Calculated properties

At the rev-vdW-DF2 level, Ta(CH3C(CH2)(CH3)N)(N(CH3)2)3 adsorbed on Al-terminated Al3Ta(110) (remark: some starts fell apart, so it may be short-lived) shows a d_min(Ta–Al), adsorbate Ta to surface Al of 2.87 Å, a minimum Ta-Ta bond length between adsorbate and surface of 2.99 Å, a d_min(C–Al), adsorbate C to surface Al of 2.02 Å, a d_min(N–Al), adsorbate N to surface Al of 1.96 Å, a C-C bond length of the adsorbed species of 1.54 Å and a longest tantalum-nitrogen bond length in the adsorbate of 2.34 Å.